DFT results

monoclinic hafnium oxide, Fe interstitial defect (Fe_i), net spin 4 μB at charge +2 and 3 μB at charge +1; DD-r²SCAN; mass-weighted displacement ΔQ between the charge states (+2/+1) 2.10 amu^½ Å; largest displacement of an atom between the charge states (+2/+1) 0.13 Å